DFT results

Formula	Symmetry	Functional	Result
orthorhombic NdCoSi2	#63	r²SCAN	imaginary dielectric function ε2 (interband only) at 0.5 eV 42; imaginary dielectric function ε2 (interband only) at 0.75 eV 32; imaginary dielectric function ε2 (interband only) at 1 eV 22; imaginary dielectric function ε2 (interband only) at 1.25 eV 17; imaginary dielectric function ε2 (interband only) at 1.5 eV 13; imaginary dielectric function ε2 (interband only) at 2 eV 11
tetragonal BaPtSn2Ge	#107	r²SCAN	modulus of elasticity in shear 38.7 GPa; tensile modulus 98.4 GPa; Poisson's ratio 0.27; ρ_calc 8.47 g/cc; bulk modulus (K) 71.6 GPa; A^U 0.04
Hf2NiSi3	Fmmm	r²SCAN	DOS(EF) (with SOC) 0.16 per eV per atom; atomization energy per atom with SOC 5.77 eV/atom
monoclinic YPt8P2	#12	r²SCAN	mean atoms-in-molecules (AIM) basin volume for Y 14.1 Å^3; mean atoms-in-molecules (AIM) basin volume for Pt 17.7 Å^3; mean atoms-in-molecules (AIM) basin volume for P 11.2 Å^3
monoclinic CsCu2F4	#15	r2SCAN+U	calculated Eg^dir 0.64 eV
hexagonal Hf2Ta2AlC3	#194	r²SCAN	reflectivity for light of wavelength 450 nm 49 %; reflectivity for light of wavelength 550 nm 48 %; reflectivity for light of wavelength 633 nm 56 %; reflectivity for light of wavelength 650 nm 57 %
tetragonal K2Ga2Sn	#139	r²SCAN	Fermi-level density of states 0.25 per eV per atom
monoclinic YScAg6	#12	r²SCAN	yttrium 4d occupation number per atom 2.3; occupied Y 4d band center relative to the Fermi level -2.42 eV; scandium 3d occupation number per atom 1.8; occupied Sc 3d band center relative to the Fermi level -2.06 eV; silver 4d occupation number per atom 9.8; occupied Ag 4d band center relative to the Fermi level -5.11 eV
hexagonal Zr3Ni2IrAl3	#189	r²SCAN	imaginary dielectric function ε2 (interband only) at 0.5 eV 64; imaginary dielectric function ε2 (interband only) at 0.75 eV 35; imaginary dielectric function ε2 (interband only) at 1 eV 22; imaginary dielectric function ε2 (interband only) at 1.25 eV 20; imaginary dielectric function ε2 (interband only) at 1.5 eV 25; imaginary dielectric function ε2 (interband only) at 2 eV 28
monoclinic C10H10CoN4O4	#14	r2SCAN+rVV10	spontaneous magnetization 0.14 T
KTlGeTe3	P-1	r2SCAN+rVV10	potassium 3p occupation number per atom 6.0; occupied K 3p band centre relative to the VBM -14.02 eV; thallium 6s occupation number per atom 1.9; occupied Tl 6s band centre relative to the VBM -4.69 eV; thallium 6p occupation number per atom 1.2; germanium 4s occupation number per atom 1.4
tetragonal ThTiAsO	#129	r²SCAN	bulk resistivity times mean free path along the axis where the product is largest 250 ×10⁻¹⁶ Ω m²